WC predicts that chalcopyrite BeSiAs2(110) surface (7.5 Å slab) has a computed minimum vertical band gap of 1.004 eV. LDA gives a sheet of CdPbO2 (space group P4mm) (4-layer-thick film) (remark: doubtful) an ionisation energy of 3.72 eV. EAM (force field) predicts that CoPtAuCu (space group Pmm2) has a volume of 13.4 Å³ per atom. LDA gives CrB4(110) surface (space group Immm) (9.7 Å slab) (remark: doubtful: it includes the strain energy of another functional's geometry) a surface energy per unit area of 2.78 J/m². PBE gives a neutral missing aluminum atom (VAl) in InGa2Al3P6 (space group P31m) (36-atom supercell) a net spin magnetisation per cell of 1.072 Bohr magnetons and a maximum site-projected spin moment of 0.153 Bohr magnetons. HSE06@PBE gives Ga3P2As(11-20) surface (space group P3m1) (5.8 Å slab) an ionisation energy of 5.67 eV. r²SCAN predicts that ordered Sn0.25Ge0.75(11-20) surface (space group R3m) (4.2 Å layer with hydrogen surface passivation) has a nucleus-to-nucleus film thickness excluding hydrogen atoms of 2.159 Å and a d_min (non-H atoms only) of 2.431 Å. rev-vdW-DF2 predicts that a neutral selenium-on-molybdenum antisite defect (SeMo) (next to 6 Se) in MoSeTe (space group P-6m2) (vs. pure elements, 24 atoms/cell) has an E_f of 4.30 eV. PBE predicts that a titanium substitutional on scandium (Ti_{Sc}) in ScVC2 (space group R-3m) (25% Ti-doped) has a density of states N(E) averaged over approximately EF ± 0.4 eV of 0.301 states/eV per atom. SevenNet-0 (machine-learned potential) predicts that LaCo2Ge (space group R-3m) has a GH of 33.08 GPa, an isotropic Young's modulus in the Voigt–Reuss–Hill (VRH) scheme of 88.50 GPa, an elastic constant C11 of 175.7 GPa, an elastic constant C12 of 92.64 GPa, an elastic constant C13 of 46.89 GPa and an elastic constant C33 of 123.2 GPa. r2SCAN+rVV10 predicts that HfTaSi2 (space group R-3m) has a density of states N(E) averaged over approximately EF ± 0.4 eV of 0.451 states/eV per atom. PBEsol gives a germanium substitutional on silicon (GeSi) in SiO2 (space group P6322) (substituted fraction x = 1/12) an a of 5.075 Å, a lattice parameter c of 8.650 Å, an average distance from the dopant site to its 4 nearest neighbors of 1.730 Å and a ΔV_atom/V_atom of 0.472 %.